| compound | symmetry | system | functional | remark | result |
|---|---|---|---|---|---|
| BN | F-43m | Be on B's site next to Be on B's site | HSE06 | - | pair binding energy for Be_B^- + Be_B^- + h⁺ ⇌ (Be_B-Be_B)^- (energy cost of separating the pair) 0.56 eV; pair binding energy for Be_B^- + Be_B^- ⇌ (Be_B-Be_B)^2- (energy cost of separating the pair) -0.80 eV |
| hafnon (HfSiO4) | - | aluminum–hydrogen defect pair (Al_Si–H_i) | r²SCAN | - | pair binding energy for Al_Si^0 + H_i^+ ⇌ (Al_Si-H_i)^+ (energy cost of separating the pair) 0.10 eV; pair binding energy for Al_Si^- + H_i^+ ⇌ (Al_Si-H_i)^0 (energy cost of separating the pair) 0.82 eV; pair binding energy for Al_Si^- + H_i^- ⇌ (Al_Si-H_i)^2- (energy cost of separating the pair) -0.25 eV |
| cubic In2O3 | - | nitrogen–zinc defect pair (NO–ZnIn) | HSE06 | - | pair binding energy for E_F at midgap (energy cost of separating the pair) 2.45 eV; pair binding energy for E_F at the CBM (energy cost of separating the pair) -0.39 eV; pair binding energy for neutral pair from neutral constituents (energy cost of separating the pair) 1.48 eV |
| β-Si3N4 | P6_3/m, No. 176 | carbon–oxygen defect pair (C_N–O_i) | HSE06 | the host may rearrange around O_i(-2) | pair binding energy for E_F at midgap (energy cost of separating the pair) 1.71 eV |